diamond cubic Si in Fd3̄m, substitutional Se dopant (SeSi), charge +1, spin 1/2, about Td symmetry, nucleus: Se with 4 Si at 2.51 to 2.54 Å, part of the defect, 2.51 Å from the atom with the most spin by hybrid DFT (HSE06) (remark: the isotropic part lacks core polarization; in a test radical the isotropic part was over 25% off the all-electron value) => Fermi contact hyperfine parameter a of ⁷⁷Se 1806 MHz, uniaxial hyperfine parameter (A∥ − A_iso)/2 of selenium-77 0.00 MHz